| formula | symmetry | case | theory | remark | result |
|---|---|---|---|---|---|
| HgZnSnO4 | No. 91 | - | DFT-r2SCAN | - | calculated band gap 0.7 eV |
| In0.375Al0.625P0.9375Sb0.0625/ZnSe0.6875Te0.3125 on In0.3125Ga0.6875As(110) | - | - | HSE06+SOC | this method failed a lab check: barrier for electrons | conduction band lineup (ZnSe0.6875Te0.3125 measured from In0.375Al0.625P0.9375Sb0.0625) -0.0624 eV |
| TlInO2(OH)2 | No. 6 | - | DFT-r2SCAN | - | compression modulus 117 GPa |
| Fm-3m Pt(100) on Fm-3m NaCl(100), fit 2 | - | - | r2SCAN+rVV10 | this method failed a lab check: work of separation | interface separation energy 0.605 J/m² |
| NaBr(100)/SrS2(001) junction, lattice match 2 | - | - | r2SCAN+rVV10 | - | interface separation energy 0.316 J/m²; shortest nearest-neighbour distance across the interface 2.90 Å; interface dipole Δ -0.233 eV |
| Fm-3m ScN(100) on F-43m SiC(110) | - | - | r2SCAN+rVV10 with HSE06 band edges | - | valence band lineup (ScN measured from SiC) 0.630 eV; conduction band lineup (ScN measured from SiC) -0.671 eV |
| Fm-3m LiCl(100) on R-3m CuCrO2(1-102) | - | - | r2SCAN+rVV10 | - | interface separation energy 0.539 J/m²; shortest nearest-neighbour distance across the interface 1.93 Å; interface dipole Δ -0.490 eV |
| Si3Ge(112) [diamond structure (110)] covered by ZnSiAs2(110) | - | - | r2SCAN+rVV10 with HSE06 band edges | - | valence band lineup (ZnSiAs2 measured from Si3Ge) -0.329 eV; conduction band lineup (ZnSiAs2 measured from Si3Ge) 0.539 eV |
| PdS2/HfSe2 vdW heterojunction | - | - | r2SCAN+rVV10 | - | binding energy between the layers 14.8 meV Å⁻²; interlayer spacing 3.26 Å; interface dipole Δ -0.0529 eV |
| a-Al0.7Nb0.3O1.8 gate dielectric on GaN | - | - | r2SCAN with hybrid band edges | a learned potential made the glass | hole injection barrier 1.34 eV |
| TiV4WB2 | Amm2 | - | DFT-r2SCAN | the magnetic order is undecided | largest local moment 0.62 μ_B; net magnetization 0.00 T; modulus of the electron spin polarization P(EF) 0.00 %; E(lowest non-FM order) − E(FM) -3 meV per magnetic atom |
| Pm-3m KMgF3(100) on F-43m GaAs(100) | - | - | r2SCAN+rVV10 with HSE06 band edges | - | valence band lineup (KMgF3 measured from GaAs) -5.16 eV; conduction band lineup (KMgF3 measured from GaAs) 3.33 eV |
| monolayer BiOCl on Bi(0001) | - | - | r2SCAN+rVV10 | - | rigid work of separation 0.267 J/m²; interfacial spacing 2.96 Å; work function Φ of the contact 4.14 eV; vacuum level shift on adding the 2D layer 0.338 eV |
| BiOI(001)/BaTe3(001) junction | - | - | r2SCAN+rVV10 | - | interface separation energy 0.179 J/m²; shortest nearest-neighbour distance across the interface 3.86 Å; interface dipole Δ 0.0169 eV |
| Fm-3m Au(111) on P63mc ZnO(11-20) | - | - | r2SCAN+rVV10 | this method failed a lab check: work of separation | interface separation energy 1.12 J/m² |
| Fm-3m Co2MnSi(110) on Fm-3m K2Te(110) | - | - | r2SCAN+rVV10 | this method failed a lab check: work of separation | interface separation energy 0.973 J/m² |
| Ta2N3F | No. 4 | (10-1) facet | DFT-r2SCAN | - | surface energy 1.1 J/m² |
| Cd0.8125Zn0.1875Se/Zn0.375Mg0.625Se0.875Te0.125 heterojunction grown on Zn0.375Cd0.625Se(001) | - | - | HSE06+SOC | - | conduction band lineup (Zn0.375Mg0.625Se0.875Te0.125 measured from Cd0.8125Zn0.1875Se) 0.928 eV; valence band lineup (Cd0.8125Zn0.1875Se measured from Zn0.375Mg0.625Se0.875Te0.125) 0.133 eV; calculated band gap of Cd0.8125Zn0.1875Se 1.47 eV; calculated band gap of Zn0.375Mg0.625Se0.875Te0.125 2.54 eV |
| SiGe(110) covered by BaO2(001) | - | - | r2SCAN+rVV10 with HSE06 band edges | - | valence band lineup (BaO2 measured from SiGe) -0.696 eV; conduction band lineup (BaO2 measured from SiGe) 2.15 eV |
| interface between gold and tungsten | - | - | DFT-r2SCAN | - | specific interface energy σ_int 1.27 J/m²; ideal work of adhesion 3.15 J/m² |
| ZnO(10-10)/GaS(0001) junction | - | - | r2SCAN+rVV10 | - | interface separation energy 0.415 J/m²; shortest nearest-neighbour distance across the interface 3.05 Å; interface dipole Δ 0.451 eV |
| Hf2OsZn | No. 11 | - | DFT-r2SCAN | - | ΔEf -0.4 eV/atom |
| Cmcm ZrGe2(010) on Fm-3m KF(100) | - | - | r2SCAN+rVV10 | - | shortest nearest-neighbour distance across the interface 2.51 Å; interface dipole Δ 3.49 eV |
| MoN(11-20)/Pr(0001) junction | - | - | r2SCAN+rVV10 | - | interface separation energy 3.26 J/m²; shortest nearest-neighbour distance across the interface 2.31 Å; contact potential difference Φ(MoN) − Φ(Pr) 0.659 eV |
| Sc6CN2 | No. 162 | - | DFT-PBEsol | - | ΔEf -1.1 eV/atom |
| ZnO(10−10)–Rh(001) interface | - | - | r2SCAN+rVV10 | this method failed a lab check: a work of adhesion's change between two substrates | work of interfacial separation per unit area 2.24 J/m²; effective work of adhesion min(W_sep, 2γ_metal) 2.24 J/m²; contact angle 106 degrees |
| WTeS on MoSeS | - | - | r2SCAN+rVV10 with HSE06 band edges | - | conduction band lineup (WTeS measured from MoSeS) -0.0337 eV |
| Er2OsIr | No. 123 | - | DFT-r2SCAN | 4f moments left out | net magnetization 0.0 μB per atom |
| Sm2O2Se(01-11) covered by InSb(110) | - | - | r2SCAN+rVV10 with HSE06 band edges | 4f levels left out | valence band lineup (InSb measured from Sm2O2Se) 1.36 eV; conduction band lineup (InSb measured from Sm2O2Se) -1.52 eV |
| P4/nmm CuMnAs(100) on P63/mmc AuSn(0001) | - | - | r2SCAN+rVV10 | - | shortest nearest-neighbour distance across the interface 2.57 Å |
| YSb(100) deposited on MgO(100) | - | - | r2SCAN+rVV10 with HSE06 band edges | this method failed a lab check: a barrier's change between two metals on one substrate | n-type Schottky barrier 3.41 eV; p-type Schottky barrier 3.29 eV |
| CaF2(110)/SrTiO3(100) junction, lattice match 4 | - | - | r2SCAN+rVV10 | - | interface separation energy 0.994 J/m²; shortest nearest-neighbour distance across the interface 2.03 Å; interface dipole Δ -1.34 eV |